First-principles data

HSE06 on r2SCAN geometries run on amorphous InGaZnO4 of low density (5.53 g/cm³), 24 Ga atoms, defect-free, quenched sample 2 (remark: such values missed their lab check; a learned potential made the glass) finished: mean size of the quadrupole coupling C_Q of ⁷¹Ga (over all) = 17.7 MHz, mean size of the quadrupole coupling C_Q of ⁷¹Ga (over the 18 bonded to 4 O) = 17.4 MHz, mean size of the quadrupole coupling C_Q of ⁷¹Ga (over the 6 bonded to 5 O) = 18.6 MHz